Simulation summary

## HgCaOS (P6_3mc), -1.6% biaxial strain parallel to (0001)
DFT-LDA results
volume: 18.6 Å³ per atom

## AlBSb2 (R3m), +1.5% biaxial strain parallel to (0001)
PET-MAD-S 1.6 (machine-learned potential) results
energy relative to the unstrained cell: 4.222 meV/atom
mean in-plane stress, positive in tension: 1.870 GPa

## Fe11Mn6Sm2C3 (R-3m)
DFT (PBE) results
formation energy: -0.03 eV per atom

## trigonal tellurium (P3_121), +1.5% biaxial strain parallel to (10-10)
PET-OMAD-S (machine-learned potential) results
energy relative to the unstrained cell: 2.982 meV/atom
mean in-plane stress, positive in tension: 0.807 GPa